HISS predicts that Al4MgY [F-43m, no. 216] has a lowest optical phonon at the zone centre (negative if imaginary) of 151.7 cm⁻¹.

GGA-PBEsol gives Co2CuTa [P4/mmm, no. 123] a lowest optical phonon at the zone centre (negative if imaginary) of 145.9 cm⁻¹, a resistivity from phonons at 300 K (in the basal plane) of 10.34 μΩ cm, a resistivity from phonons at 300 K (along c) of 9.699 μΩ cm, an electron-phonon coupling constant λ of 0.067 and an electrons' mean free path at 300 K of 39.83 nm.

r2SCAN meta-GGA predicts that LuCuO2 [R-3m] has a volume of 14.5 Å³ per atom.

DFT-LDA gives Cl4TeW [P-1, no. 2] (remark: doubtful: it includes the strain energy of another functional's geometry) an energy of formation of -0.80 eV per atom.

r2SCAN meta-GGA gives ZrSi2C3 [Imm2] (remark: without LO-TO splitting) a top optical phonon of 799 cm⁻¹.

PBEsol0 predicts that IrKTe2 [P-3m1, no. 164] (remark: without LO-TO splitting) has a top optical phonon of 198 cm⁻¹.

TPSS predicts that IrLiS2 [P6_3/mmc, no. 194] has a hole mass (harmonic mean over directions) of 1.183 m_e.

r2SCAN+SOC predicts that η-AuSn4 [Ccce, no. 68] ([001] axis strained uniaxially by +1.6%) has a density of states within about 0.2 eV of the Fermi level of 0.418 states/eV per atom, an energy relative to the unstrained cell of 1.489 meV/atom and a uniaxial stress, positive in tension of 1.159 GPa.

GGA-PBEsol gives MgPSbSi [Cc, no. 9] a shear modulus (Hill average) of 23.73 GPa, a Young's modulus (Hill average) of 62.79 GPa, a highest zone-centre vibration of the computed cell of 462.2 cm⁻¹, a Poisson's ratio (Hill average) of 0.323, a longitudinal speed of sound in a polycrystal of 5.141 km/s and a transverse speed of sound in a polycrystal of 2.629 km/s.

GGA-PBEsol predicts that In4Sb3Bi [P-43m] (+4.5% biaxial strain in the (001) plane) (remark: without LO-TO splitting) has a top optical phonon of 158 cm⁻¹.

GGA-PBEsol gives Al3As3InP [Pmm2, no. 25] ([010] axis strained uniaxially by -2%) (remark: doubtful) a static permittivity of 12.4.

HSE06 hybrid DFT predicts that HgSnSr [P6_3mc, no. 186] ([0001] axis strained uniaxially by -2%) has a theoretical band gap of 0.00 eV.

GGA-PBEsol gives Li2In [I4/mmm] (on the lattice of Mg2In) a resistivity times mean free path, ρλ (along c) of 18.01 10⁻¹⁶ Ω m².

mTASK predicts that BiLaRb2Te4 [P2/m, no. 10] has a theoretical smallest direct gap of 2.621 eV.

DFT-LDA gives F6MgSn [Fm-3m, no. 225] a mean electronic relative permittivity of 1.972, a long-wavelength refractive index (mean over directions) of 1.404 and a birefringence (extraordinary less ordinary index) of 0.000.

DD-r2SCANH+SOC gives CsInS2 [C2/c] a theoretical smallest direct gap of 4.635 eV.

PET-OMat-S (machine-learned potential) predicts that CsI4In2Tl [P2/m, no. 10] has an energy of formation of -0.89 eV per atom.

PET-OMat-S (machine-learned potential) predicts that Ca2Ga2SrZn2 [R-3m, no. 166] (remark: without LO-TO splitting) has a top optical phonon of 188 cm⁻¹.

r2SCAN meta-GGA predicts that Mo4Nb2Ta [R3m, no. 160] has a density of states within about 0.2 eV of the Fermi level of 0.492 states/eV per atom.

HSE06 hybrid DFT gives CdGe2O5 [C2/c] a density of 6.150 g/cm³, a mean distance to the nearest neighbour of 1.829 Å, a lattice constant a of 6.619 Å, a lattice constant b of 8.670 Å, a lattice constant c of 6.979 Å and a β of the conventional cell of 114.4 °.

As measured, unstrained Ti (P63/mmc) has a = 2.95, c = 4.683 Å (293 K). As measured, unstrained Ti (α, hexagonal, P63/mmc) has a density of 4.505 g/cm³ (293 K). GGA-PBEsol gives hcp Ti ((10-10) in-plane biaxial strain of +0.5%) a lattice constant c of 4.609 Å, a density of 4.728 g/cm³, a mean distance to the nearest neighbour of 2.847 Å, a shortest distance from Ti to its first shell of neighbours of 2.847 Å, a longest distance from Ti to its first shell of neighbours of 2.917 Å and a strain normal to the (10-10) plane of -0.483 %.

r2SCAN meta-GGA gives Ba3OSn [Imma, no. 74] a theoretical band gap of 0.00 eV.

r2SCAN meta-GGA gives Al3As2Ga2P3 [R3m, no. 160] a hole mass (harmonic mean over directions) of 0.271 m_e.

DD-r2SCANH predicts that Li2Al2Se3Te [C2] has a theoretical band gap of 4.21 eV.